Relaxed structures from a DFT study of the reaction O-Si(OMe)3* + H2O → O-Si(OH)(OMe)2* + MeOH (co-reactant's ligand exchange; following O-H* + Si(OMe)4 → O-Si(OMe)3* + MeOH; the grafted Si is bonded to one O of the surface) on amorphous SiO2 with 4.1 OH per nm²

They can include metastable forms and reference structures, such as a clean host or a free molecule. Learned potentials proposed many of the starting structures, and made any amorphous part.

A slab (C3H20O63Si30), relaxed in r2SCAN+rVV10 with the first 34 atoms held:
116
Lattice="12.0481 0 0 -0.1842 12.0409 0 0 0 27.5" pbc="T T F"
H 6.495 8.504 6
H 1.397 2.37 6.221
H 5.891 4.253 6.189
H 11.44 11.547 6.236
O 0.269 11.59 6.618
O 0.771 2.226 6.933
O 8.161 3.645 7.092
H 10.634 4.226 7.212
Si 6.606 3.958 7.436
Si 6.571 8.685 7.449
Si 0.771 0.764 7.654
O 7.192 10.182 7.744
H 2.94 4.14 7.884
Si 9.444 3.98 8.027
O 5.941 2.668 8.148
O 7.549 7.546 8.092
O 5.076 8.57 8.086
O 2.237 0.405 8.21
O 6.488 5.182 8.481
O 9.145 0.083 8.704
O 11.695 0.874 8.784
O 9.067 5.368 8.81
O 3.884 10.753 8.875
O 9.703 2.679 8.951
Si 7.654 6.183 8.968
Si 7.948 10.878 9
Si 3.326 0.06 9.346
Si 10.2 1.178 9.301
Si 4.285 9.267 9.312
O 8.806 9.659 9.647
O 2.968 8.441 9.835
O 6.863 11.426 10.101
O 5.329 9.28 10.562
O 2.308 11.819 10.685
Si 3.016 4.303 9.327
O 3.03 5.899 9.452
O 4.473 1.162 9.659
Si 5.364 2.514 9.669
O 4.378 3.743 9.99
O 1.794 3.622 10.148
O 7.323 6.418 10.536
Si 2.856 7.019 10.571
O 6.524 2.623 10.814
O 10.355 1.1 10.901
Si 9.197 9.475 11.216
O 1.414 6.772 11.278
O 10.683 10 11.503
O 11.732 3.285 11.554
O 4.136 7.031 11.58
Si 1.301 3.318 11.663
O 9.005 7.961 11.71
Si 7.11 11.495 11.705
O 9.041 3.19 11.758
Si 10.451 2.374 11.905
Si 4.966 8.401 11.911
O 7.972 0.866 12.034
Si 7.614 2.439 12.005
Si 7.661 7.083 11.964
Si 2.01 0.288 12.139
O 8.178 10.363 12.104
O 1.968 1.92 12.174
O 0.335 11.791 12.376
O 6.413 8 12.487
O 1.709 4.565 12.652
Si 1.19 6.114 12.75
O 5.867 11.34 12.731
Si 11.431 10.577 12.812
O 3.983 9.26 12.857
O 7.944 6.055 13.172
O 2.771 11.626 13.26
O 10.703 1.841 13.399
O 11.732 6.124 13.363
O 0.233 9.317 13.365
O 7.151 2.763 13.522
O 1.976 7.177 13.71
O 10.374 11.226 13.883
Si 3.373 10.283 13.951
H 3.287 2.515 14.342
Si 1.177 8.451 14.366
Si 5.951 11.299 14.383
Si 10.31 0.7 14.467
H 8.018 10.449 14.553
Si 8.252 6.482 14.725
O 9.721 7.202 14.734
O 8.761 0.937 14.834
Si 7.405 1.864 14.879
Si 11.204 6.591 14.85
O 2.287 9.502 14.88
O 7.124 10.28 14.871
O 4.565 10.707 14.942
O 6.235 0.751 14.957
O 1.527 1.818 15.12
H 7.044 8.365 15.121
C 2.869 2.287 15.32
O 7.127 7.43 15.359
O 0.165 7.75 15.426
O 8.361 5.139 15.64
O 11.232 0.878 15.774
H 3.477 1.516 15.798
H 2.881 3.191 15.933
H 9.282 4.982 15.921
O 11.071 5.336 15.861
H 11.687 4.594 16.033
H 7.573 3.726 16.053
O 7.338 2.783 16.18
Si 0.491 1.645 16.349
O 0.102 3.135 16.91
H 2.181 11.361 16.987
H 0.464 10.9 17.088
O 1.08 0.833 17.614
C 1.256 11.495 17.552
H 10.419 2.819 18.038
C 11.409 3.271 18.138
H 11.299 4.335 18.338
H 1.41 11.144 18.571
H 11.951 2.794 18.953

A slab (C3H22O64Si30), relaxed in r2SCAN+rVV10 with the first 34 atoms held:
119
Lattice="12.0481 0 0 -0.1842 12.0409 0 0 0 27.5" pbc="T T F"
H 6.495 8.504 6
H 1.397 2.37 6.221
H 5.891 4.253 6.189
H 11.44 11.547 6.236
O 0.269 11.59 6.618
O 0.771 2.226 6.933
O 8.161 3.645 7.092
H 10.634 4.226 7.212
Si 6.606 3.958 7.436
Si 6.571 8.685 7.449
Si 0.771 0.764 7.654
O 7.192 10.182 7.744
H 2.94 4.14 7.884
Si 9.444 3.98 8.027
O 5.941 2.668 8.148
O 7.549 7.546 8.092
O 5.076 8.57 8.086
O 2.237 0.405 8.21
O 6.488 5.182 8.481
O 9.145 0.083 8.704
O 11.695 0.874 8.784
O 9.067 5.368 8.81
O 3.884 10.753 8.875
O 9.703 2.679 8.951
Si 7.654 6.183 8.968
Si 7.948 10.878 9
Si 3.326 0.06 9.346
Si 10.2 1.178 9.301
Si 4.285 9.267 9.312
O 8.806 9.659 9.647
O 2.968 8.441 9.835
O 6.863 11.426 10.101
O 5.329 9.28 10.562
O 2.308 11.819 10.685
Si 3.019 4.296 9.327
O 3.033 5.893 9.445
O 4.473 1.162 9.661
Si 5.368 2.513 9.67
O 4.38 3.74 9.992
O 1.801 3.607 10.152
O 7.323 6.42 10.535
Si 2.862 7.016 10.562
O 6.533 2.628 10.805
O 10.354 1.096 10.902
Si 9.199 9.47 11.213
O 1.413 6.766 11.252
O 10.689 9.992 11.484
O 11.729 3.271 11.565
O 4.14 7.025 11.573
Si 1.295 3.308 11.661
O 9.004 7.958 11.714
Si 7.11 11.489 11.705
O 9.044 3.176 11.794
Si 10.451 2.354 11.928
Si 4.967 8.397 11.91
O 7.967 0.862 12.022
Si 7.606 2.433 12.01
Si 7.662 7.077 11.968
Si 2.013 0.281 12.143
O 8.183 10.36 12.103
O 1.955 1.92 12.219
O 0.336 11.786 12.371
O 6.411 7.991 12.493
O 1.697 4.57 12.648
Si 1.175 6.132 12.727
O 5.871 11.325 12.733
O 3.972 9.255 12.846
Si 11.433 10.567 12.797
O 7.953 6.037 13.162
O 11.716 6.159 13.321
O 0.244 9.313 13.343
O 2.771 11.623 13.266
O 10.727 1.805 13.415
O 7.105 2.747 13.516
O 1.973 7.177 13.692
O 10.364 11.2 13.862
Si 3.37 10.272 13.952
Si 1.173 8.447 14.356
Si 5.952 11.272 14.386
Si 10.276 0.664 14.465
H 8.004 10.384 14.501
H 1.692 3.962 14.56
Si 8.272 6.413 14.727
O 8.716 0.912 14.766
Si 11.209 6.578 14.839
O 9.717 7.176 14.751
Si 7.37 1.843 14.868
O 2.282 9.495 14.878
O 7.123 10.251 14.871
O 4.567 10.673 14.941
O 6.205 0.726 14.965
H 7.016 8.244 15.168
O 7.125 7.31 15.397
O 0.155 7.755 15.41
O 1.365 3.931 15.467
O 8.441 5.044 15.591
H 1.46 3 15.74
O 11.104 0.798 15.82
H 11.969 4.679 15.756
H 9.371 4.879 15.842
O 11.169 5.274 15.79
H 3.631 1.11 15.996
H 7.61 3.679 16.063
O 1.59 1.227 16.158
O 7.329 2.747 16.18
C 2.877 1.057 16.778
H 11.299 10.262 16.776
Si 0.179 1.017 16.959
H 0.999 10.169 17.108
H 2.937 0.085 17.271
H 3.055 1.848 17.51
C 0.026 10.438 17.527
H 9.86 2.446 17.726
O 11.948 2.377 17.775
O 0.023 11.796 17.964
C 10.698 2.717 18.374
H 11.875 9.807 18.391
H 10.69 3.795 18.531
H 10.587 2.211 19.334

A slab (C3H22O64Si30), relaxed in r2SCAN+rVV10 with the first 34 atoms held:
119
Lattice="12.0481 0 0 -0.1842 12.0409 0 0 0 27.5" pbc="T T F"
H 6.495 8.504 6
H 1.397 2.37 6.221
H 5.891 4.253 6.189
H 11.44 11.547 6.236
O 0.269 11.59 6.618
O 0.771 2.226 6.933
O 8.161 3.645 7.092
H 10.634 4.226 7.212
Si 6.606 3.958 7.436
Si 6.571 8.685 7.449
Si 0.771 0.764 7.654
O 7.192 10.182 7.744
H 2.94 4.14 7.884
Si 9.444 3.98 8.027
O 5.941 2.668 8.148
O 7.549 7.546 8.092
O 5.076 8.57 8.086
O 2.237 0.405 8.21
O 6.488 5.182 8.481
O 9.145 0.083 8.704
O 11.695 0.874 8.784
O 9.067 5.368 8.81
O 3.884 10.753 8.875
O 9.703 2.679 8.951
Si 7.654 6.183 8.968
Si 7.948 10.878 9
Si 3.326 0.06 9.346
Si 10.2 1.178 9.301
Si 4.285 9.267 9.312
O 8.806 9.659 9.647
O 2.968 8.441 9.835
O 6.863 11.426 10.101
O 5.329 9.28 10.562
O 2.308 11.819 10.685
Si 3.028 4.301 9.328
O 3.041 5.897 9.444
O 4.47 1.164 9.66
Si 5.37 2.511 9.67
O 4.39 3.744 9.991
O 1.816 3.616 10.166
O 7.319 6.419 10.534
Si 2.862 7.016 10.565
O 6.533 2.609 10.809
O 10.351 1.095 10.902
Si 9.196 9.468 11.214
O 1.417 6.754 11.258
O 11.729 3.278 11.54
O 10.68 10 11.497
O 4.139 7.028 11.577
Si 1.294 3.316 11.668
O 9.004 7.953 11.709
Si 7.109 11.487 11.705
O 9.041 3.179 11.773
Si 10.451 2.364 11.913
Si 4.968 8.398 11.911
O 7.971 0.855 12.048
Si 7.612 2.428 12.012
Si 7.66 7.075 11.966
Si 2.004 0.283 12.137
O 8.173 10.351 12.103
O 1.95 1.922 12.225
O 0.325 11.799 12.368
O 6.413 7.993 12.492
O 1.677 4.568 12.673
Si 1.166 6.136 12.741
O 5.864 11.322 12.725
Si 11.417 10.586 12.808
O 3.976 9.257 12.85
O 7.943 6.033 13.159
O 11.703 6.171 13.327
O 2.759 11.62 13.262
O 10.729 1.836 13.403
O 0.233 9.34 13.362
O 7.128 2.757 13.519
O 1.959 7.195 13.694
O 10.347 11.239 13.863
Si 3.369 10.273 13.951
Si 1.161 8.462 14.368
Si 5.958 11.271 14.377
Si 10.316 0.706 14.48
H 8.007 10.364 14.494
H 1.694 3.971 14.699
Si 8.255 6.419 14.723
O 9.693 7.193 14.739
Si 11.187 6.601 14.84
O 8.778 0.999 14.861
Si 7.383 1.867 14.881
O 2.282 9.503 14.883
O 7.123 10.244 14.86
O 4.564 10.695 14.936
O 6.248 0.72 14.952
H 7.002 8.249 15.165
O 7.1 7.312 15.386
O 0.138 7.768 15.414
H 3.095 1.007 15.505
O 1.416 4.13 15.608
O 8.424 5.054 15.594
O 11.269 0.838 15.754
H 11.961 4.752 15.82
H 9.357 4.891 15.843
O 11.128 5.302 15.798
H 1.58 3.295 16.089
H 7.545 3.71 16.07
O 7.242 2.784 16.179
C 2.676 0.767 16.483
H 2.17 11.764 16.493
O 1.584 1.651 16.752
Si 0.052 1.2 17.09
H 3.447 0.914 17.239
H 9.513 2.46 17.218
O 11.519 2.523 17.808
O -0.17 11.887 17.975
C 10.138 2.772 18.056
H 10.017 3.844 18.211
H 9.809 2.243 18.954
H 1.528 11.918 19.184
C 0.444 11.791 19.257
H 0.232 10.8 19.652
H 0.229 0.503 19.941

A slab (C3H22O64Si30), relaxed in r2SCAN+rVV10 with the first 34 atoms held:
119
Lattice="12.0481 0 0 -0.1842 12.0409 0 0 0 27.5" pbc="T T F"
H 6.495 8.504 6
H 1.397 2.37 6.221
H 5.891 4.253 6.189
H 11.44 11.547 6.236
O 0.269 11.59 6.618
O 0.771 2.226 6.933
O 8.161 3.645 7.092
H 10.634 4.226 7.212
Si 6.606 3.958 7.436
Si 6.571 8.685 7.449
Si 0.771 0.764 7.654
O 7.192 10.182 7.744
H 2.94 4.14 7.884
Si 9.444 3.98 8.027
O 5.941 2.668 8.148
O 7.549 7.546 8.092
O 5.076 8.57 8.086
O 2.237 0.405 8.21
O 6.488 5.182 8.481
O 9.145 0.083 8.704
O 11.695 0.874 8.784
O 9.067 5.368 8.81
O 3.884 10.753 8.875
O 9.703 2.679 8.951
Si 7.654 6.183 8.968
Si 7.948 10.878 9
Si 3.326 0.06 9.346
Si 10.2 1.178 9.301
Si 4.285 9.267 9.312
O 8.806 9.659 9.647
O 2.968 8.441 9.835
O 6.863 11.426 10.101
O 5.329 9.28 10.562
O 2.308 11.819 10.685
Si 3.02 4.301 9.329
O 3.033 5.898 9.443
O 4.472 1.164 9.661
Si 5.367 2.514 9.669
O 4.384 3.744 9.99
O 1.809 3.621 10.171
O 7.321 6.422 10.534
Si 2.864 7.015 10.566
O 6.533 2.625 10.806
O 10.35 1.092 10.903
Si 9.202 9.472 11.213
O 1.427 6.758 11.273
O 10.688 10.003 11.485
O 11.732 3.264 11.557
O 4.149 7.022 11.569
Si 1.298 3.314 11.677
O 9.008 7.958 11.71
Si 7.112 11.488 11.704
O 9.046 3.174 11.793
Si 10.454 2.352 11.925
Si 4.969 8.396 11.908
O 7.967 0.86 12.029
Si 7.608 2.432 12.01
Si 7.662 7.081 11.963
Si 2.02 0.287 12.144
O 8.187 10.361 12.104
O 1.968 1.924 12.222
O 0.338 11.803 12.368
O 6.417 8.002 12.49
O 1.668 4.563 12.684
O 5.873 11.319 12.731
Si 1.17 6.128 12.75
O 3.97 9.244 12.847
Si 11.441 10.579 12.792
O 7.937 6.038 13.158
O 2.788 11.617 13.25
O 11.697 6.195 13.316
O 0.264 9.329 13.322
O 10.732 1.812 13.416
O 7.111 2.746 13.517
O 1.966 7.176 13.716
Si 3.376 10.269 13.947
O 10.383 11.208 13.874
Si 1.173 8.46 14.353
Si 5.962 11.265 14.381
Si 10.29 0.674 14.471
H 8.013 10.371 14.485
Si 8.24 6.44 14.72
O 9.674 7.227 14.724
O 8.734 0.925 14.786
Si 11.168 6.637 14.817
Si 7.378 1.844 14.87
O 2.284 9.504 14.88
O 7.136 10.247 14.865
O 4.579 10.662 14.935
O 6.221 0.718 14.962
H 1.634 3.677 15.03
H 3.628 1.366 15.226
H 6.992 8.272 15.157
O 7.084 7.334 15.378
O 0.122 7.801 15.398
O 8.413 5.082 15.6
O 1.657 1.033 15.672
O 11.121 0.827 15.833
O 1.39 4.182 15.813
H 11.97 4.824 15.804
H 9.345 4.922 15.845
O 11.114 5.344 15.785
C 3.019 1.174 16.106
H 7.586 3.689 16.058
O 7.316 2.755 16.176
H 1.225 3.515 16.509
H 3.368 0.258 16.585
H 11.432 10.277 16.606
Si 0.421 0.925 16.717
H 3.125 2.008 16.804
H 1.013 9.89 17.211
C 0.07 10.381 17.451
O 0.448 2.308 17.58
O 0.304 11.751 17.773
H 10.505 2.672 18.073
H 11.674 9.898 18.32
C 11.491 2.651 18.542
H 11.727 3.64 18.929
H 11.493 1.928 19.359

A slab (C3H20O63Si30), relaxed in r2SCAN+rVV10 with the first 34 atoms held:
116
Lattice="12.0481 0 0 -0.1842 12.0409 0 0 0 27.5" pbc="T T F"
H 6.495 8.504 6
H 1.397 2.37 6.221
H 5.891 4.253 6.189
H 11.44 11.547 6.236
O 0.269 11.59 6.618
O 0.771 2.226 6.933
O 8.161 3.645 7.092
H 10.634 4.226 7.212
Si 6.606 3.958 7.436
Si 6.571 8.685 7.449
Si 0.771 0.764 7.654
O 7.192 10.182 7.744
H 2.94 4.14 7.884
Si 9.444 3.98 8.027
O 5.941 2.668 8.148
O 7.549 7.546 8.092
O 5.076 8.57 8.086
O 2.237 0.405 8.21
O 6.488 5.182 8.481
O 9.145 0.083 8.704
O 11.695 0.874 8.784
O 9.067 5.368 8.81
O 3.884 10.753 8.875
O 9.703 2.679 8.951
Si 7.654 6.183 8.968
Si 7.948 10.878 9
Si 3.326 0.06 9.346
Si 10.2 1.178 9.301
Si 4.285 9.267 9.312
O 8.806 9.659 9.647
O 2.968 8.441 9.835
O 6.863 11.426 10.101
O 5.329 9.28 10.562
O 2.308 11.819 10.685
Si 3.016 4.303 9.328
O 3.029 5.899 9.455
O 4.473 1.162 9.66
Si 5.364 2.514 9.67
O 4.379 3.743 9.99
O 1.796 3.623 10.151
O 7.322 6.418 10.536
Si 2.855 7.02 10.573
O 6.523 2.622 10.816
O 10.357 1.1 10.901
Si 9.198 9.474 11.215
O 1.414 6.775 11.281
O 10.685 9.998 11.497
O 11.733 3.285 11.557
O 4.135 7.033 11.582
Si 1.302 3.319 11.666
O 9.005 7.96 11.71
Si 7.111 11.495 11.705
O 9.042 3.19 11.758
Si 10.451 2.373 11.906
Si 4.966 8.403 11.912
O 7.975 0.865 12.033
Si 7.616 2.438 12.006
Si 7.659 7.083 11.964
Si 2.01 0.289 12.138
O 8.179 10.362 12.103
O 1.969 1.921 12.175
O 0.335 11.791 12.375
O 6.413 8.002 12.488
O 1.707 4.567 12.655
O 5.869 11.343 12.733
Si 1.189 6.116 12.753
Si 11.434 10.573 12.807
O 3.982 9.264 12.856
O 7.941 6.055 13.171
O 2.771 11.631 13.262
O 10.702 1.837 13.399
O 11.73 6.127 13.366
O 0.24 9.316 13.356
O 7.156 2.759 13.525
O 1.977 7.175 13.715
O 10.374 11.219 13.877
Si 3.374 10.286 13.952
H 3.373 2.28 14.367
Si 1.179 8.453 14.365
Si 5.953 11.3 14.384
Si 10.316 0.691 14.464
H 8.019 10.445 14.549
Si 8.249 6.486 14.724
O 9.716 7.21 14.729
O 8.767 0.93 14.838
Si 7.414 1.86 14.882
Si 11.2 6.6 14.851
O 2.288 9.504 14.88
O 7.125 10.279 14.871
O 4.566 10.709 14.942
O 6.24 0.751 14.962
O 1.511 1.889 15.119
H 7.038 8.366 15.121
C 2.842 2.384 15.312
O 7.122 7.43 15.358
O 0.161 7.759 15.425
H 2.823 3.438 15.596
O 8.362 5.144 15.64
O 11.247 0.862 15.766
H 9.284 4.993 15.923
O 11.063 5.351 15.867
H 7.584 3.727 16.049
H 3.366 1.81 16.079
H 11.67 4.605 16.051
O 7.358 2.782 16.181
Si 0.48 1.67 16.344
O 0.027 3.136 16.916
H 2.295 11.508 16.901
H 0.623 10.916 17.06
C 1.385 11.564 17.503
O 1.107 0.87 17.599
H 10.26 2.777 17.887
C 11.24 3.219 18.087
H 11.118 4.273 18.33
H 1.605 11.215 18.51
H 11.715 2.702 18.921

A slab (C3H20O63Si30), relaxed in r2SCAN+rVV10 with the first 34 atoms held:
116
Lattice="12.0481 0 0 -0.1842 12.0409 0 0 0 27.5" pbc="T T F"
H 6.495 8.504 6
H 1.397 2.37 6.221
H 5.891 4.253 6.189
H 11.44 11.547 6.236
O 0.269 11.59 6.618
O 0.771 2.226 6.933
O 8.161 3.645 7.092
H 10.634 4.226 7.212
Si 6.606 3.958 7.436
Si 6.571 8.685 7.449
Si 0.771 0.764 7.654
O 7.192 10.182 7.744
H 2.94 4.14 7.884
Si 9.444 3.98 8.027
O 5.941 2.668 8.148
O 7.549 7.546 8.092
O 5.076 8.57 8.086
O 2.237 0.405 8.21
O 6.488 5.182 8.481
O 9.145 0.083 8.704
O 11.695 0.874 8.784
O 9.067 5.368 8.81
O 3.884 10.753 8.875
O 9.703 2.679 8.951
Si 7.654 6.183 8.968
Si 7.948 10.878 9
Si 3.326 0.06 9.346
Si 10.2 1.178 9.301
Si 4.285 9.267 9.312
O 8.806 9.659 9.647
O 2.968 8.441 9.835
O 6.863 11.426 10.101
O 5.329 9.28 10.562
O 2.308 11.819 10.685
Si 3.015 4.303 9.327
O 3.03 5.899 9.455
O 4.473 1.162 9.659
Si 5.364 2.514 9.67
O 4.378 3.742 9.991
O 1.793 3.623 10.147
O 7.322 6.418 10.536
Si 2.855 7.02 10.573
O 6.523 2.622 10.816
O 10.356 1.1 10.901
Si 9.197 9.475 11.215
O 1.413 6.775 11.28
O 10.683 10 11.501
O 11.732 3.287 11.552
O 4.135 7.033 11.583
Si 1.3 3.319 11.662
O 9.004 7.96 11.71
Si 7.11 11.496 11.705
O 9.041 3.191 11.755
Si 10.451 2.375 11.904
Si 4.966 8.403 11.912
O 7.975 0.865 12.034
Si 7.615 2.438 12.006
Si 7.659 7.084 11.964
Si 2.01 0.29 12.138
O 8.178 10.363 12.104
O 1.968 1.921 12.171
O 0.335 11.792 12.376
O 6.413 8.002 12.488
O 1.708 4.567 12.652
O 5.868 11.344 12.732
Si 1.189 6.115 12.752
Si 11.433 10.576 12.81
O 3.983 9.265 12.856
O 7.941 6.055 13.171
O 2.77 11.631 13.263
O 10.702 1.841 13.397
O 11.731 6.124 13.367
O 0.238 9.318 13.36
O 7.157 2.761 13.525
O 1.976 7.176 13.712
O 10.375 11.224 13.881
Si 3.374 10.287 13.952
H 3.317 2.482 14.328
Si 1.178 8.452 14.365
Si 5.953 11.301 14.384
Si 10.318 0.699 14.466
H 8.019 10.445 14.546
Si 8.25 6.486 14.724
O 9.717 7.208 14.73
O 8.771 0.938 14.843
Si 7.414 1.863 14.882
Si 11.201 6.597 14.853
O 2.288 9.503 14.879
O 7.125 10.279 14.869
O 4.565 10.711 14.942
O 6.243 0.751 14.961
O 1.512 1.915 15.106
H 7.04 8.367 15.12
C 2.837 2.426 15.303
O 7.123 7.431 15.358
O 0.162 7.757 15.425
O 8.36 5.144 15.64
H 2.805 3.426 15.742
O 11.255 0.875 15.763
H 9.282 4.991 15.924
O 11.063 5.349 15.869
H 3.418 1.765 15.95
H 7.576 3.73 16.05
H 11.672 4.605 16.056
O 7.348 2.785 16.182
Si 0.491 1.681 16.337
O 0.048 3.145 16.923
H 2.321 11.51 16.898
H 0.64 10.93 17.005
C 1.396 11.564 17.477
O 1.128 0.872 17.582
H 10.291 2.832 17.925
C 11.29 3.235 18.113
H 11.212 4.287 18.379
H 1.587 11.198 18.484
H 11.763 2.684 18.926

A slab (C2H18O63Si30), relaxed in r2SCAN+rVV10 with the first 34 atoms held:
113
Lattice="12.0481 0 0 -0.1842 12.0409 0 0 0 27.5" pbc="T T F"
H 6.495 8.504 6
H 1.397 2.37 6.221
H 5.891 4.253 6.189
H 11.44 11.547 6.236
O 0.269 11.59 6.618
O 0.771 2.226 6.933
O 8.161 3.645 7.092
H 10.634 4.226 7.212
Si 6.606 3.958 7.436
Si 6.571 8.685 7.449
Si 0.771 0.764 7.654
O 7.192 10.182 7.744
H 2.94 4.14 7.884
Si 9.444 3.98 8.027
O 5.941 2.668 8.148
O 7.549 7.546 8.092
O 5.076 8.57 8.086
O 2.237 0.405 8.21
O 6.488 5.182 8.481
O 9.145 0.083 8.704
O 11.695 0.874 8.784
O 9.067 5.368 8.81
O 3.884 10.753 8.875
O 9.703 2.679 8.951
Si 7.654 6.183 8.968
Si 7.948 10.878 9
Si 3.326 0.06 9.346
Si 10.2 1.178 9.301
Si 4.285 9.267 9.312
O 8.806 9.659 9.647
O 2.968 8.441 9.835
O 6.863 11.426 10.101
O 5.329 9.28 10.562
O 2.308 11.819 10.685
Si 3.01 4.297 9.331
O 3.001 5.892 9.47
O 4.471 1.166 9.663
Si 5.364 2.519 9.669
O 4.381 3.75 9.986
O 1.805 3.589 10.159
O 7.319 6.417 10.536
Si 2.847 7.024 10.582
O 6.527 2.639 10.81
O 10.358 1.094 10.9
Si 9.199 9.469 11.213
O 1.411 6.79 11.301
O 10.695 9.976 11.479
O 11.734 3.274 11.567
O 4.133 7.036 11.585
Si 1.302 3.312 11.676
O 8.998 7.957 11.711
Si 7.116 11.494 11.705
O 9.054 3.184 11.777
Si 10.458 2.356 11.917
Si 4.964 8.406 11.914
O 7.975 0.871 12.007
Si 7.618 2.441 11.996
Si 7.654 7.08 11.966
Si 2.012 0.282 12.138
O 8.192 10.37 12.103
O 1.953 1.915 12.226
O 0.335 11.781 12.354
O 6.411 8.003 12.488
O 1.701 4.567 12.654
O 5.882 11.351 12.744
Si 1.183 6.117 12.767
Si 11.462 10.54 12.781
O 3.98 9.272 12.855
O 7.932 6.047 13.171
O 0.298 9.293 13.298
O 2.759 11.63 13.273
O 10.723 1.793 13.401
O 11.724 6.134 13.374
O 7.149 2.746 13.52
O 1.984 7.152 13.744
O 10.416 11.164 13.873
Si 3.371 10.285 13.962
Si 10.32 0.629 14.445
Si 1.19 8.448 14.365
Si 5.953 11.297 14.397
H 8.01 10.427 14.567
O 8.748 0.837 14.747
Si 8.246 6.479 14.725
O 9.699 7.227 14.718
Si 7.441 1.818 14.842
Si 11.186 6.622 14.858
O 2.292 9.5 14.888
O 7.114 10.267 14.885
O 4.564 10.71 14.945
O 6.238 0.752 14.983
H 1.771 2.118 15.088
H 7.022 8.345 15.138
H 2.121 3.826 15.413
O 7.106 7.406 15.361
O 0.137 7.799 15.41
O 8.382 5.133 15.633
O 11.184 0.809 15.788
C 1.72 2.909 15.84
O 11.069 5.395 15.891
H 7.689 3.708 15.987
H 11.675 4.621 15.984
H 9.296 5.016 15.968
O 7.568 2.739 16.151
O 0.357 3.156 16.214
H 2.304 2.622 16.714
Si 11.465 1.99 16.883
H 9.223 2.544 16.991
O 10.11 2.719 17.348
O 0.279 1.369 18.092
H 11.592 11.405 18.197
C 11.934 0.228 18.848
H 11.018 0.433 19.408
H 0.687 0.002 19.549

A slab (C2H18O63Si30), relaxed in r2SCAN+rVV10 with the first 34 atoms held:
113
Lattice="12.0481 0 0 -0.1842 12.0409 0 0 0 27.5" pbc="T T F"
H 6.495 8.504 6
H 1.397 2.37 6.221
H 5.891 4.253 6.189
H 11.44 11.547 6.236
O 0.269 11.59 6.618
O 0.771 2.226 6.933
O 8.161 3.645 7.092
H 10.634 4.226 7.212
Si 6.606 3.958 7.436
Si 6.571 8.685 7.449
Si 0.771 0.764 7.654
O 7.192 10.182 7.744
H 2.94 4.14 7.884
Si 9.444 3.98 8.027
O 5.941 2.668 8.148
O 7.549 7.546 8.092
O 5.076 8.57 8.086
O 2.237 0.405 8.21
O 6.488 5.182 8.481
O 9.145 0.083 8.704
O 11.695 0.874 8.784
O 9.067 5.368 8.81
O 3.884 10.753 8.875
O 9.703 2.679 8.951
Si 7.654 6.183 8.968
Si 7.948 10.878 9
Si 3.326 0.06 9.346
Si 10.2 1.178 9.301
Si 4.285 9.267 9.312
O 8.806 9.659 9.647
O 2.968 8.441 9.835
O 6.863 11.426 10.101
O 5.329 9.28 10.562
O 2.308 11.819 10.685
Si 3.01 4.297 9.332
O 3.002 5.892 9.469
O 4.471 1.166 9.663
Si 5.364 2.519 9.669
O 4.381 3.75 9.987
O 1.806 3.59 10.16
O 7.32 6.417 10.536
Si 2.848 7.023 10.581
O 6.528 2.638 10.808
O 10.357 1.094 10.9
Si 9.199 9.469 11.213
O 1.411 6.788 11.3
O 10.694 9.977 11.48
O 11.734 3.273 11.569
O 4.134 7.035 11.583
Si 1.302 3.311 11.677
O 8.998 7.957 11.711
Si 7.115 11.494 11.705
O 9.054 3.184 11.779
Si 10.458 2.355 11.918
Si 4.964 8.405 11.914
O 7.975 0.87 12.008
Si 7.617 2.44 11.996
Si 7.654 7.079 11.967
Si 2.011 0.281 12.139
O 8.191 10.369 12.104
O 1.953 1.915 12.227
O 0.335 11.782 12.354
O 6.411 8.002 12.489
O 1.701 4.568 12.655
O 5.881 11.35 12.743
Si 1.183 6.117 12.767
Si 11.461 10.541 12.782
O 3.98 9.272 12.854
O 7.932 6.046 13.17
O 0.297 9.294 13.299
O 2.759 11.629 13.273
O 10.723 1.792 13.402
O 11.724 6.135 13.373
O 7.146 2.746 13.518
O 1.984 7.153 13.743
O 10.415 11.166 13.875
Si 3.371 10.284 13.962
Si 10.317 0.629 14.447
Si 1.19 8.448 14.365
Si 5.952 11.296 14.396
H 8.009 10.424 14.561
O 8.745 0.84 14.746
Si 8.247 6.476 14.725
O 9.699 7.225 14.719
Si 7.436 1.819 14.842
Si 11.187 6.621 14.857
O 2.291 9.5 14.888
O 7.115 10.267 14.884
O 4.564 10.708 14.944
O 6.235 0.751 14.982
H 1.766 2.087 15.098
H 7.022 8.342 15.141
H 2.144 3.789 15.422
O 7.105 7.402 15.361
O 0.137 7.799 15.41
O 8.382 5.129 15.632
O 11.177 0.809 15.792
C 1.725 2.88 15.85
O 11.072 5.393 15.889
H 7.682 3.708 15.987
H 11.681 4.623 15.982
H 9.295 5.011 15.969
O 7.558 2.739 16.151
O 0.364 3.149 16.217
H 2.301 2.585 16.727
Si 11.456 1.996 16.884
H 9.214 2.552 16.985
O 10.103 2.74 17.329
O 0.248 1.369 18.106
H 11.545 11.41 18.195
C 11.873 0.231 18.851
H 10.941 0.442 19.381
H 0.602 0 19.576
